DFT results

orthorhombic MoTa2W3 [Cmm2, orthorhombic]; PBEsol+DMFT; largest lasting moment of a d shell in the paramagnet: 0.000 μB; largest instantaneous moment of a d shell: 1.737 μB; mass enhancement of the quasiparticles: 1.017
orthorhombic HfO8V3 [Immm, orthorhombic]; PBEsol+DMFT; largest lasting moment of a d shell in the paramagnet: 0.986 μB; largest instantaneous moment of a d shell: 1.557 μB